Calculated properties

Crystal & Symmetry & Method & Remark & Energy of mixing from MgCdSSe and MgCdSTe in the Pmc21 structure [meV/atom] \\
\hline
Mg2Cd2S2TeSe & No. 6 & MS2 & doubtful: it includes the strain energy of another functional's geometry & 8.344 \\